Calculated properties

Crystal, Space group, System, Method, Remark, Result
Zn2InSb2, "I4/mmm, no. 139", -2.4% biaxial strain in the (110) plane, r2SCAN meta-GGA, -, strain along the (110) plane normal 3.441 %
HfTi2Cr2N5, "R3m, no. 160", R3m order with 10% unlike pairs, HSEsol, not the ground state, calculated energy gap 0.00 eV
Ta4Ni, "Fmmm, no. 69", -, MACE-MPA-0 (machine-learned potential), -, atomic volume 16.7 Å³/atom
V2WN3, "P3, no. 143", +2% biaxial strain in the (0001) plane, LAK, -, DOS within ~0.4 eV of EF 0.624 states/eV per atom
PbZnBiH, "P3m1, no. 156", -, PET-OMat-S (machine-learned potential), without LO-TO splitting, highest Γ-point phonon frequency 1258 1/cm
C22H24Te4, "P-1, no. 2", -, r2SCAN+D3(BJ), -, calculated min. direct gap 1.069 eV
NiAuCu3In, "P3m1, no. 156", -, HSEsol, -, atomic volume 13.6 Å³/atom
CsRbMgCrH6, P3m1, spins alternating (0001) planes, r2SCAN meta-GGA, -, net magnetization 0.00 μB per atom